Na₂ThAs₂ in P3̄m1, +2.4% isotropic strain within the (112̄0) plane
functional: PET-OMat-S (machine-learned potential)
volume: 27.7 Å3/atom